DFT results

PrEu2TaO6 (space group P21/c)
functional: DFT-HSE06
remark: 4f moments left out
maximum local magnetic moment: 6.76 Bohr magnetons
saturation magnetic polarisation Js: 0.00 T
energy of the lowest non-ferromagnetic order relative to the ferromagnetic state: -1 meV per magnetic atom

Bi₄WO₈Te (space group Pnc2)
functional: DFT-r2SCAN
elastic shear modulus: 41 GPa
Young's modulus (Y): 101 GPa